Q: What does DFT-PBEsol give for tetragonal Mn₃NiN [P4̄m2, tetragonal] (-2.4% biaxial strain parallel to (001))?
A: The density of states within about 0.4 eV of the Fermi energy is 0.995 states/eV per atom, the largest local spin magnetic moment μ_spin is 2.189 Bohr magnetons, the elastic strain energy is 15.23 meV per atom and the half-trace of the in-plane stress tensor (compression negative) is -9.832 GPa.